Calculated properties

transition-state theory on HSE06-D3(BJ)//r2SCAN+rVV10 with a ωB97M-V cluster correction run on Si(111):F with one F per top Si, etch step (*Si)3Si• + SF6(g) → (*Si)3SiF + SF5(g) (the dangling bond taking F from SF6), 1.15 nm² supercell (remark: r2SCAN+rVV10 missed its lab check on barriers; semilocal DFT tends to lower or remove radicals' barriers) finished: common logarithm of the reaction frequency per free site in s⁻¹ at 25 °C, gas supplied at 1 Torr = -6.7, common logarithm of the reaction frequency per free site in s⁻¹ at 250 °C, gas supplied at 1 Torr = -2.3, common logarithm of the reaction frequency per free site in s⁻¹ at 600 °C, gas supplied at 1 Torr = 0.3, log10 of the rate constant (s⁻¹) from the adsorbed state at 25 °C = 1.4, log10 of the rate constant (s⁻¹) from the adsorbed state at 250 °C = 6.5